First-principles data

At the GGA-PBE level, ErCrFe11 (Imm2) shows a volume per atom of 12.7 Å^3/atom.
At the vdW-DF-cx level, HgZnSeTe (R3m) shows a min. optical phonon freq. at Γ (imag. as negative) of 22.46 cm⁻¹.